Calculations on CuGeNS in R3m with HSEsol yield a calculated energy gap of 0.00 eV.
With rev-vdW-DF2, we obtain for MoTaS2Te2 in P-6m2 a volumetric mass density of 7.517 g/cm^3, an average nearest-neighbor distance ⟨d_NN⟩ of 2.608 Å, a unit cell dimension a of 3.400 Å, a c lattice constant of 13.16 Å and a mean distance between the tantalum site and the 6 closest atoms of 2.496 Å.
With r²SCAN, we obtain for Cu2CdIn2Se5 in Cm, no. 8 ((001) plane strained biaxially by +1.6%) a calculated energy gap of 0.00 eV.
Calculations on MnFePtNi in Pmmm, no. 47 (under an applied pressure of 1.5 GPa) with LDA yield a magnetic moment per atom of 0.00 Bohr magnetons per atom.